First-principles data

- hafnium tin sulfide HfSnS4 (C2/m): PBE+D3(BJ) formation energy -1.0 eV per atom
- tungsten molybdenum nitride WMo3N4 (P3m1), P3m1 ordering, 6% unlike pairs: LDA formation energy -0.8 eV per atom
- hafnium tantalum niobium carbide HfTaNbC3 (P-3m1), P-3m1 ordering, 0% unlike pairs: PBE formation energy -0.8 eV per atom
- GeSc2Se2Te2 (Imm2): PBEsol formation energy -1.0 eV per atom
- AsBaNbO6 (P312): SCAN formation energy -2.5 eV per atom
- MoSeTe (P3m1), P3m1 ordering, 14% unlike pairs: rev-vdW-DF2 formation energy -0.4 eV per atom
- bismuth arsenide (P6_3mc): revPBE formation energy 0.0 eV per atom
- indium lead selenide InPbSe (R-3m): r2SCAN+rVV10 (remark: doubtful: it includes the strain energy of another functional's geometry) formation energy -0.2 eV per atom